Computed values

LiLaS₂ in R3̄m, #166 was studied in r2SCAN+rVV10, where its theoretical density equals 3.81 g cm⁻³, its E_compound − E_competing phases equals 68 meV per atom and its atomization energy per atom equals 5.09 eV atom⁻¹.

Within r2SCAN+rVV10, LiClO₄ in Pmn2₁, #31 is found to have a theoretical density of 2.57 g cm⁻³, an E_compound − E_competing phases of 66 meV per atom and an atomization energy per atom of 3.07 eV atom⁻¹. In experiments on LiClO4 (orthorhombic, Pnma), the density is 2.428 g/cm³.

CsZr2Se6 in Immm was studied in r2SCAN, where its theoretical density equals 5.38 g cm⁻³, its E_compound − E_competing phases equals 14 meV per atom, its atomization energy per atom equals 4.39 eV atom⁻¹ and its density of states at the Fermi energy equals 0.07 per eV per atom.

Within r2SCAN+rVV10, Eu₂IBrF₂ in P2₁/m, #11 is found to have a theoretical density of 6.51 g cm⁻³, an E_compound − E_competing phases of 14 meV per atom and an atomization energy per atom of 4.77 eV atom⁻¹.

Within PBE, A15 V₃Al is found to have a theoretical density of 5.38 g cm⁻³, an atomization energy per atom of 5.03 eV atom⁻¹ and a density of states at the Fermi energy of 1.95 per eV per atom.

Mn₂FeCo₃Si₂ in P4̄m2, #115 was studied in r2SCAN+rVV10, where its theoretical density equals 7.71 g cm⁻³, its E_compound − E_competing phases equals 36 meV per atom, its atomization energy per atom equals 4.97 eV atom⁻¹ and its density of states at the Fermi energy equals 0.45 per eV per atom.

Rb2LiBiBr6 in C2/m was studied in r2SCAN+rVV10, where its theoretical density equals 4.43 g cm⁻³, its E_compound − E_competing phases equals 78 meV per atom and its atomization energy per atom equals 2.90 eV atom⁻¹.

Ce2CuAs4 in I-4m2 was studied in PBE, where its theoretical density equals 7.11 g cm⁻³, its E_compound − E_competing phases equals -1 meV per atom, its atomization energy per atom equals 4.35 eV atom⁻¹ and its density of states at the Fermi energy equals 0.49 per eV per atom.

Within rev-vdW-DF2, TaSCl2 in C2/m is found to have a theoretical density of 5.19 g cm⁻³ and an E_compound − E_competing phases of 233 meV per atom.

Within r2SCAN+U, Na₂CdO₂ in C2/c, #15 is found to have a theoretical density of 4.23 g cm⁻³ and an E_compound − E_competing phases of -13 meV per atom.

Ir₉Si in P4/m, #83 was studied in r2SCAN, where its theoretical density equals 20.81 g cm⁻³, its E_compound − E_competing phases equals 124 meV per atom, its atomization energy per atom equals 6.92 eV atom⁻¹ and its density of states at the Fermi energy equals 0.83 per eV per atom.

ZnF2 in Pa-3 was studied in r2SCAN+rVV10, where its theoretical density equals 5.51 g cm⁻³, its E_compound − E_competing phases equals 22 meV per atom and its atomization energy per atom equals 3.75 eV atom⁻¹. Experimentally, ZnF2 (P42/mnm) has a cohesive energy of 3.63 eV per atom (heats of formation). Experimentally, ZnF2 (tetragonal, P42/mnm) has a density of 4.9 g/cm³.

Within PBE, FeBe4Si in F-43m is found to have a theoretical density of 3.99 g cm⁻³, an E_compound − E_competing phases of -63 meV per atom and an atomization energy per atom of 4.31 eV atom⁻¹.

Within r2SCAN+rVV10, Ba₃InS₄Cl in I4/mcm, #140 is found to have a theoretical density of 4.57 g cm⁻³, an E_compound − E_competing phases of -22 meV per atom and an atomization energy per atom of 4.69 eV atom⁻¹.

MnRhSn in P4/nmm was studied in r2SCAN, where its theoretical density equals 8.41 g cm⁻³, its E_compound − E_competing phases equals 48 meV per atom, its atomization energy per atom equals 4.35 eV atom⁻¹ and its density of states at the Fermi energy equals 0.34 per eV per atom.

VOF₂ in Cc, #9 was studied in r2SCAN+U, where its theoretical density equals 3.55 g cm⁻³ and its E_compound − E_competing phases equals -14 meV per atom. In the lab, VOF2 (phase not stated) shows a density of 3.396 g/cm³ (293 K, pycnometry).